Crystal	Space group	Functional	Mean distance from H to its 3 nearest neighbours [Å]
F₃H₅Mg₄	Imm2, #44	PBEsol	1.951